We ran HSE06 on a Pb atom occupying a Si site in a-Si<sub>42.86</sub>N<sub>57.14</sub> (avg. over sites) (remark: this method missed its lab check in oxides; a learned potential made the glass) and found that its E<sub>t</sub> − E<sub>V</sub>, vertical transition -1 → -2 is 2.89 eV and its E<sub>CBM</sub> − ε<sub>vert</sub>(-1→-2) is 1.34 eV.